Calculated properties

Crystal	Space group	Method	Calculated lowest direct bandgap [eV]	Calculated SOC-corrected band gap [eV]
C10H16BrN3	Cc	HSE06	5.59	5.55